Sb2Ga2S5Se in C2 | HSE06 (remark: doubtful) | conduction-band effective mass 0.67 mₑ
C4H10N2O4 in #56 | HISS | conduction-band effective mass 2.71 mₑ
Cd4ZnSTe4 in #160 | LDA (remark: doubtful: the gap is so narrow that the bands may be inverted) | conduction-band effective mass 0.05 mₑ
Cd4Mg3ZnS2Te6 in #8 | PBEsol | conduction-band effective mass 0.12 mₑ
BaK2GeSSe3 in #1, in the unit cell of BaAg2GeSSe3 | LDA | conduction-band effective mass 0.42 mₑ
Al2O3 in #12 | PBEsol | conduction-band effective mass 0.37 mₑ
Cs2AgAuCl6 in #139, uniaxial [001] strain of +2.4%, laterally clamped | rSCAN | conduction-band effective mass 0.35 mₑ
CaAsO3 in #148 | HSE06 | conduction-band effective mass 0.39 mₑ
Si2H6Cl5SeTa in Cmc21 | r2SCAN+D3(BJ) (remark: doubtful) | conduction-band effective mass 5.45 mₑ
CF5NS2 in #2 | HSE06+D3 (remark: doubtful) | conduction-band effective mass 4.43 mₑ
GeBiSbSe4, sheet | PBEsol | conduction-band effective mass 0.12 mₑ
Pb3MgS4 in P4/mmm, +3% biaxial strain in the (001) plane, other dimensions held | r2SCAN | conduction-band effective mass 0.19 mₑ
Ag3NbS3Se in #160 | LDA (remark: doubtful) | conduction-band effective mass 0.58 mₑ
SbVO4 in #36 | r2SCAN (remark: doubtful) | conduction-band effective mass 2.27 mₑ
LaMnSbO6 in P312, at 6 GPa | PBEsol+U | conduction-band effective mass 1.67 mₑ
Sn2ZnO3 in #11 | rev-vdW-DF2 | conduction-band effective mass 1.26 mₑ
C5H4N2O2 in #11 | optB88-vdW (remark: doubtful) | conduction-band effective mass 3.24 mₑ
LaCuOSe in #129 | PBEsol+U | conduction-band effective mass 0.55 mₑ
Cs2ScI5 in #123, uniaxially strained by +1.5% along [001] | PBEsol | conduction-band effective mass 2.33 mₑ
CaSnAs2O8 in #12 | vdW-DF-cx | conduction-band effective mass 0.42 mₑ
GaS in #166, +2% (10-10) biaxial strain, out-of-plane dimension fixed | vdW-DF | conduction-band effective mass 0.21 mₑ
PoSe2 in #12 | r2SCAN+rVV10 (remark: doubtful) | conduction-band effective mass 0.17 mₑ
Li2NbVSe4 in #187 | HSE06 | conduction-band effective mass 0.59 mₑ
Y2S2Se in #71, in the unit cell of Bi2S2Se | LDA | conduction-band effective mass 0.44 mₑ